{"compound": "VMoN2", "space_group": "No. 123", "method": "WC", "density of electronic states g(E) within roughly 0.2 eV on either side of the Fermi level [states/eV per atom]": 0.804, "average Fermi velocity [10⁵ m/s]": 3.890}
{"compound": "RuPtGeSi", "space_group": "No. 6", "method": "AM05", "remark": "doubtful", "density of electronic states g(E) within roughly 0.2 eV on either side of the Fermi level [states/eV per atom]": 0.138}
{"compound": "PdSe (palladium monoselenide)", "space_group": "No. 216", "method": "GGA-PBE", "density of electronic states g(E) within roughly 0.2 eV on either side of the Fermi level [states/eV per atom]": 0.886, "average Fermi velocity [10⁵ m/s]": 6.329}
{"compound": "CoAl (cobalt monoaluminide)", "space_group": "No. 198", "system": "(111) biaxial strain, ε = +4.5%", "method": "GGA-PBEsol", "density of electronic states g(E) within roughly 0.2 eV on either side of the Fermi level [states/eV per atom]": 0.936, "average in-plane normal stress (+ tensile, − compressive) [GPa]": 11.38}
{"compound": "MoTi", "space_group": "No. 65", "system": "shear strain of +3.6% between the [100] and [010] directions", "method": "GGA-PBEsol", "density of electronic states g(E) within roughly 0.2 eV on either side of the Fermi level [states/eV per atom]": 1.137, "average Fermi velocity [10⁵ m/s]": 4.619, "energy relative to the unstrained structure [meV atom⁻¹]": 2.895, "τ_shear [GPa]": 1.786}
{"compound": "Sr2TiNbO6", "space_group": "I4/m", "system": "+3% biaxial strain in the (001) plane", "method": "AM05", "density of electronic states g(E) within roughly 0.2 eV on either side of the Fermi level [states/eV per atom]": 0.217, "energy relative to the unstrained structure [meV atom⁻¹]": 23.58, "average in-plane normal stress (+ tensile, − compressive) [GPa]": 9.778}
{"compound": "CdHgPtGd", "space_group": "No. 216", "method": "r²SCAN", "density of electronic states g(E) within roughly 0.2 eV on either side of the Fermi level [states/eV per atom]": 0.539, "average Fermi velocity [10⁵ m/s]": 7.367, "DOS spin polarization near E_F [%]": 6.15, "largest on-site spin moment [μ_B]": 7.104}
{"compound": "cubic perovskite NbSrO3", "space_group": "No. 221", "system": "-1% axial strain in the [110] direction", "method": "GGA-PBE", "remark": "doubtful", "density of electronic states g(E) within roughly 0.2 eV on either side of the Fermi level [states/eV per atom]": 0.250}
{"compound": "rocksalt cadmium(II) telluride", "space_group": "No. 225", "method": "vdW-DF-cx", "density of electronic states g(E) within roughly 0.2 eV on either side of the Fermi level [states/eV per atom]": 0.423, "average Fermi velocity [10⁵ m/s]": 5.484, "VRH shear modulus G [GPa]": 25.19, "isotropic Young's modulus in the Voigt–Reuss–Hill (VRH) scheme [GPa]": 66.09, "Poisson's ratio (Voigt–Reuss–Hill average)": 0.312, "polycrystalline longitudinal elastic wave velocity v_l [km s⁻¹]": 3.572, "measured": "CdTe (F-43m): shear modulus = 13.9 GPa (polycrystal), Young's modulus = 37.3 GPa; CdTe (zincblende, F-43m): Poisson's ratio = 0.41, longitudinal speed of sound = 3.4 km/s (300 K)"}
{"compound": "Mg6LuSc", "space_group": "P-6m2", "method": "r²SCAN", "density of electronic states g(E) within roughly 0.2 eV on either side of the Fermi level [states/eV per atom]": 0.803}
{"compound": "PbZnS2", "space_group": "No. 99", "method": "LDA", "remark": "doubtful", "density of electronic states g(E) within roughly 0.2 eV on either side of the Fermi level [states/eV per atom]": 0.164}
{"compound": "Al4AgPd", "space_group": "No. 123", "method": "GGA-PBE", "density of electronic states g(E) within roughly 0.2 eV on either side of the Fermi level [states/eV per atom]": 0.328}
{"compound": "GaIn2Li4Sb", "space_group": "No. 166", "method": "rSCAN", "density of electronic states g(E) within roughly 0.2 eV on either side of the Fermi level [states/eV per atom]": 0.287}
{"compound": "Sc4C3N", "space_group": "Pm-3m", "method": "LDA (VWN)", "density of electronic states g(E) within roughly 0.2 eV on either side of the Fermi level [states/eV per atom]": 0.587}
{"compound": "AlGa2N2Sb", "space_group": "No. 156", "method": "rev-vdW-DF2", "density of electronic states g(E) within roughly 0.2 eV on either side of the Fermi level [states/eV per atom]": 0.197}
{"compound": "ReWTe4", "system": "2D sheet", "method": "GGA-PBE", "density of electronic states g(E) within roughly 0.2 eV on either side of the Fermi level [states/eV per atom]": 0.337}
{"compound": "WVCN", "space_group": "No. 160", "system": "-2% axial strain in the [0001] direction", "method": "LAK", "density of electronic states g(E) within roughly 0.2 eV on either side of the Fermi level [states/eV per atom]": 0.428, "average Fermi velocity [10⁵ m/s]": 4.568}
{"compound": "NiPdTi2Si4", "space_group": "No. 6", "system": "+2.4% axial strain in the [001] direction", "method": "GGA-PBEsol", "density of electronic states g(E) within roughly 0.2 eV on either side of the Fermi level [states/eV per atom]": 0.494, "energy relative to the unstrained structure [meV atom⁻¹]": 2.477, "uniaxial tensile stress (negative in compression) [GPa]": 2.196}
{"compound": "bcc elemental tantalum", "system": "shear strain of +3.38% between the [110] and [001] directions", "method": "GGA-PBE", "density of electronic states g(E) within roughly 0.2 eV on either side of the Fermi level [states/eV per atom]": 1.368, "average Fermi velocity [10⁵ m/s]": 5.788, "energy relative to the unstrained structure [meV atom⁻¹]": 4.862, "τ_shear [GPa]": 2.637}
{"compound": "LiBiSe3", "space_group": "R-3c", "method": "RPBE+D3", "density of electronic states g(E) within roughly 0.2 eV on either side of the Fermi level [states/eV per atom]": 0.556}
{"compound": "Hf4CN3", "space_group": "No. 221", "system": "(001) biaxial strain, ε = -1%", "method": "LDA", "density of electronic states g(E) within roughly 0.2 eV on either side of the Fermi level [states/eV per atom]": 0.267}
{"compound": "NiSbSe4", "space_group": "No. 10", "system": "(001) biaxial strain, ε = +2.25%", "method": "GGA-PBE", "density of electronic states g(E) within roughly 0.2 eV on either side of the Fermi level [states/eV per atom]": 0.476}
{"compound": "V4HfN5", "space_group": "No. 87", "method": "WC", "density of electronic states g(E) within roughly 0.2 eV on either side of the Fermi level [states/eV per atom]": 0.529}
{"compound": "Cu2Pt", "space_group": "No. 164", "method": "LDA (VWN)", "density of electronic states g(E) within roughly 0.2 eV on either side of the Fermi level [states/eV per atom]": 0.377, "average Fermi velocity [10⁵ m/s]": 7.919}